According to r2SCAN on HSE06 geometries, F on O's site next to Si on Hf's site in monoclinic HfO2 in P21/c (charge 0, spin 1/2, on the O site with 3 Hf at a mean 2.08 Å, about C1 symmetry, nucleus: O with 1 Si at 1.72 Å and 2 Hf at 2.12 to 2.13 Å, 1.72 Å from the atom with the most spin) (remark: in a test radical the isotropic part was over 25% off the all-electron value) has a Fermi contact hyperfine coupling a_iso of ¹⁷O of -35.8 MHz and an A_dip(¹⁷O) (A∥ = A_iso + 2A_dip) of -7.89 MHz.